Simulation summary

Within r2SCAN on HSE06 geometries, technetium incorporated on the hafnium sublattice in baddeleyite-type HfO2 (charge 0, spin 3/2, about C1 symmetry) is found to have a total spin-up minus spin-down population of the Hf atoms of 0.06 electrons, a total spin-up minus spin-down population of the O atoms of 0.55 electrons and a total spin-up minus spin-down population of the Tc atoms of 2.39 electrons. N on O's site next to Ti on Hf's site in HfZrO4 (space group Pc) (polar orthorhombic phase, Hf and Zr in alternate (001) planes, charge 0, spin 1/2, on the O site with 2 Hf and 1 Zr at a mean 2.11 Å, about C1 symmetry) was studied in HSE (remark: this charge is never the stable one), where its total spin-up minus spin-down population of the Hf atoms equals 0.00 electrons, its total spin-up minus spin-down population of the N atoms equals 0.85 electrons, its total spin-up minus spin-down population of the O atoms equals 0.18 electrons, its total spin-up minus spin-down population of the Ti atoms equals -0.02 electrons and its total spin-up minus spin-down population of the Zr atoms equals -0.01 electrons.